Computed values

We ran r2SCAN on IrCuAl2 (space group P-6m2) and found that its density of states within about 0.2 eV of the Fermi level is 0.521 states/eV per atom, its mean Fermi velocity is 5.190 10⁵ m/s, its Drude plasma energy (mean over directions) is 6.667 eV, its Drude plasma energy (in the basal plane) is 5.832 eV, its Drude plasma energy (along c) is 8.082 eV and its resistivity times mean free path, ρλ (mean over directions) is 8.117 10⁻¹⁶ Ω m².
When ZrRuAg2 (space group I4/mmm) is calculated with BEEF-vdW (remark: without LO-TO splitting), the highest zone-center phonon is 197 cm-1.
We ran PBEsol on ordered Hg0.25Zn0.75Se0.75Te0.25 (space group P3m1) and found that its formation energy is -0.5 eV/atom.
We ran HSE06 on B19 MoIr (+2% biaxial strain in the (001) plane) (remark: doubtful: differences from other cells or methods may come from unequal k-meshes, smearings or other settings) and found that its lowest optical phonon at the zone centre (negative if imaginary) is -124.6 cm⁻¹.
When ZrSi2C3 (space group Imm2) is calculated with PBEsol, the bulk modulus is 187 GPa.
We ran r2SCAN on SrYRu2Ge2 (space group P4mm) (on the lattice of SrCaRu2Ge2) and found that its resistivity at 300 K is 95 μΩ cm.
We ran MS1 on Pt2NiIn (space group P4/mmm) and found that its volume is 15 Å³/atom.
When Ni4Au (space group C2/m) is calculated with SevenNet-0 (machine-learned potential), the highest zone-centre vibration of the computed cell is 302.7 cm⁻¹.